First-principles data

When one H2O molecule in In2O3 glass is calculated with r2SCAN+rVV10 (remark: not checked against measurements; a learned potential made the glass; for the intact gas, which may also react with the glass; in some cells the energy may include a settling of the glass, or a lower site may be missing), the binding energy at the deepest site in the host (free gas as zero, negative if bound, median across 5 cells) is -0.16 eV and the zero-point-corrected solution energy at the lowest-energy site (gas-phase reference, negative when bound, median over 5 cells) is -0.09 eV. We ran HSE06+D3(BJ) on an interstitial O defect in the near-interface region of an amorphous HfO2/monolayer MoS2 stack (0.1 Å into the monolayer MoS2 from interface 2, bonded to 3 Hf at charge +2, bonded to 3 Hf at charge -2, Fermi level at the VBM of monolayer MoS2, against O2 molecules) (remark: one site in one model; its depth differs with its charge; not checked against measurements) and found that its defect formation energy in charge state -1 is 2.01 eV. When a Ga atom (bonded to 5 O; to 6 O without the defect; 3.73 Å from the defect) at an O vacancy (charge 0; the missing O was bonded to 3 In and 1 Ga; nearest metals Ga at 1.6 Å, In at 1.8 Å, In at 2.6 Å, In at 2.7 Å and Ga at 3.2 Å) in amorphous In-Ga-Zn-O (In:Ga:Zn = 1:4:1) is calculated with r2SCAN meta-GGA (remark: such values missed their lab check; a learned potential made the glass), the C_Q(⁷¹Ga) is 17.0 MHz and the electric-field-gradient (EFG) asymmetry η is 0.56. We ran r2SCAN+rVV10 on a surface Ta atom (bonded to 3 N and H, and to C of the adsorbate; level with the adsorbate-free surface's top heavy atom; one of 2 alike) beside reacted SiMe3Cl (split into C2H6Si (on Ta), CH3 (on Ta) and Cl (on Ta)) on bare θ-TaN(0001), ending in Ta (surface concentration Γ = 1.12 nm⁻²) (remark: the surface is metastable, as it has a lower form; other products may be lower) and found that its shortest Ta-N bond distance is 2.20 Å, its maximum bond distance r_max(Ta–N) is 2.25 Å, its r(Ta-H) is 2.25 Å and its surface–adsorbate Ta–C bond length is 2.29 Å. We ran r2SCAN+rVV10 on the reaction La-O + CH3OH → La-OCH3 + H-O of one molecule with one La-O bond in amorphous LaAlO3 (at one 2.79 Å bond picked for a low transition state, with the attacked La bonded to 6 O, and the leaving O to 4 La at angles of 87°, 127° and 130° to the bond) (remark: a learned potential made the glass; other bonds change too; the molecule falls apart with no barrier; the attacked bond doesn't fully break) and found that its zero-point contribution to the energy of reaction (referenced to the isolated molecule and pristine glass) is 0.11 eV. We ran RPBE//rev-vdW-DF2 on the reaction Ir(CH2CHCHCH2)(Cp)* + O* → Ir(CH2CHCHCH2)* + cyclo[CH(O)CHCHCHCH]* on Ir(111) precovered with 7.4 O per nm² (cell cross-section 1.61 nm^2) (remark: the barrier may be too high, as the path starts above the reactants' lowest state; the path may rise further; only an estimate, as no saddle converged) and found that its energy barrier measured from the isolated adsorbed reactants is 2.58 eV. When an added boron atom in amorphous Ru50Ta50 (in one cell, at the highest saddle of the easiest endless path, with nearby atoms Ru 2.02, Ru 2.09, Ta 2.24, Ta 2.26, Ta 2.28, Ta 2.74, Ta 2.84 Å away, without zero-point energy) is calculated with RPBE on rescaled r2SCAN geometries (remark: not checked against measurements; a learned potential made the glass), the Ea,P per atom (α-rhombohedral B as reference) is 0.32 eV and the energy barrier to diffusion E_diff is 1.56 eV. We ran PBEsol on HSE06 geometries on the Ta_Hf–Lu_Hf complex in monoclinic HfO2 (space group P21/c) (charge +1, spin 1/2, about C1 symmetry, nucleus: O with 3 Hf at 2.06 to 2.16 Å, 2.65 Å from the atom with the most spin) (remark: the sign means little, as η is near 1) and found that its nuclear quadrupole coupling constant of ¹⁷O is -1.15 MHz. When an O atom (bonded to 1 In and 2 Ga; 3.22 Å from the defect) at an O vacancy holding one H (charge +1; as H on metal; the missing O was bonded to 1 In and 2 Ga; nearest metals Ga at 1.6 Å, Ga at 2.0 Å, In at 2.5 Å, Ga at 3.3 Å and Ga at 3.6 Å) in amorphous indium gallium oxide with an atomic In:Ga ratio of 1:5 is calculated with HSE06 on r2SCAN geometries (remark: such values missed their lab check; a learned potential made the glass), the oxygen-17 quadrupolar coupling C_Q is 5.23 MHz. We ran harmonic transition-state theory on optB88-vdW//rev-vdW-DF2 on the reaction BH3* + Cl* → BH2* + HCl* on Rh(211) precovered with 5.6 Cl per nm² (1.07 nm² cell) (remark: the same calculation in rev-vdW-DF2 missed its lab check on clean surfaces' barriers; the layer rearranges into a higher form than its reference, and a lower one may exist) and found that its log₁₀(k1/s⁻¹), forward step, per site with θ = 1 for each adsorbed reactant, T = 200 °C is 7.9, its log₁₀(k1/s⁻¹), forward step, per site with θ = 1 for each adsorbed reactant, T = 300 °C is 8.9, its log₁₀(k1/s⁻¹), forward step, per site with θ = 1 for each adsorbed reactant, T = 400 °C is 9.6 and its log10 kb (s⁻¹ per site, unit coverages) at 300 °C is 9.2. When an O atom (in C5H5MgO3; bonded to C and O; one of 2 alike) of the adsorbed product of the step O-Mg(C5H5)* + O3 → O-Mg(C5H5O3)* (earlier: MgCp2 binds at O-H and loses Cp as CpH) on hydroxylated MgO(111) (13.1 bridging OH/nm²) (surface concentration Γ = 1.09 nm⁻²) is calculated with r2SCAN ΔSCF on r2SCAN+rVV10 geometries (remark: its lab check passed, but had no case like this; the product may have lower forms), the O 1s XPS shift due to initial-state effects, measured from the substrate's own peak is 3.77 eV. When an Al atom (in C2H5Al; bonded to C, and to 3 O of the surface) of the adsorbed product of the step O-H* + O-AlEt2* → (O)2AlEt* + C2H6 (earlier: AlEt3 monomer binds at O-H and loses Et as C2H6) on InGaZnO4 (amorphous, 6.9 surface OH per nm²) (surface concentration Γ = 0.86 nm⁻²) is calculated with HSE06 ΔSCF on r2SCAN+rVV10 geometries (remark: not checked against measurements; one small patch, and a learned potential made the glass; the surface is metastable, as it has a lower form; the product may have lower forms), the shift in Al 2p3/2 binding energy from that of Al bonded to 3 C in triethylaluminium vapour is -0.91 eV. We ran r2SCAN meta-GGA on H interstitial at the c-type screw TD in ZnO (space group P63mc) (screw dislocation, b = [0001], line parallel to b, lowest-energy core configuration found, 1 defect per 10.4 Å of dislocation length) (remark: this method missed its lab check in Si) and found that its binding energy to the dislocation in charge state +1 (positive = attractive) is 1.58 eV. We ran r2SCAN meta-GGA on Ru_Al in ScAl (space group Pm-3m) and found that its net Bader charge of ruthenium is -2.25 e, its local magnetic moment on Ru is 0 μB, its relaxation volume is -6.6 Å^3, its closest Ru-Sc contact is 2.85 Å and its closest Ru-Al contact is 3.36 Å. We ran r2SCAN meta-GGA on Ni3Si (space group Pm-3m) (L12-ordered, fully relaxed [100] tensile test) (remark: run without spin, though a magnetic state lies lower at the highest stress; past the first instability in r2SCAN) and found that its lateral strain normal to both the tensile axis and [010] at 35% elongation is -5.6 %. When the gas-phase dissociative electron attachment e⁻ + Sc(OH)(OiPr)2 → Sc(OH)(OiPr) + OiPr⁻ is calculated with PBE0-D3(BJ)//ωB97X-D3(BJ) (remark: not checked against measurements), the 0 K thermochemical threshold energy is 3.15 eV.